Computed values

We ran GW (G0W0@r²SCAN) on MgCdTe2 (R3m) and found that its computed band gap is 2.67 eV. When Na2SrZnSb2 (Pmc21) is calculated with HSE06 hybrid DFT, the computed band gap is 0.63 eV.